Calculated properties

Ti3NiAgAl (I4/mmm) was studied in r²SCAN+rVV10 (remark: doubtful: the cells may be in different spin or electronic states, so their differences needn't come from the stated change), where its mixing enthalpy with respect to P4/mmm Ti3Ni2Al and P4/mmm Ti3Ag2Al equals 74.55 meV atom⁻¹.